{"formula": "tetragonal barium zirconium tin oxide Ba4Zr3SnO12", "sg": "P4/mmm", "case": "+1% (001) biaxial strain", "xc": "PBEsol", "lowest q = 0 optical phonon frequency ν_opt (minus sign if imaginary) [cm⁻¹]": 55.30}
{"formula": "monoclinic CsP2BiSe6", "sg": "P2_1", "xc": "PBE+D4", "average volume per atom [Å³ per atom]": 29.2}
{"formula": "LaPb2TaO6", "sg": "R3", "xc": "PBE", "a [Å]": 6.222, "cell parameter along the c axis [Å]": 14.47, "density [g/cm³]": 8.527, "average distance from each atom to its closest neighbor [Å]": 2.151}
{"formula": "hexagonal Ti6BSi2", "sg": "P-62m", "case": "+3% (0001) biaxial strain", "xc": "PBE", "theoretical energy band gap [eV]": 0.00}